First-principles data

1. one Mg adatom at the A step of Pt(111), the step with a square microfacet: transition-state theory on PBEsol (remark: the same calculation in r2SCAN+rVV10 missed its lab check on barriers) ledge-diffusion hop rate per path along the step bottom at 25 °C 240000 s⁻¹, ledge-diffusion hop rate per path along the step bottom at 100 °C 7.3e+06 s⁻¹, ledge-diffusion hop rate per path along the step bottom at 250 °C 3.6e+08 s⁻¹, ledge-diffusion hop rate per path along the step bottom at 400 °C 3.2e+09 s⁻¹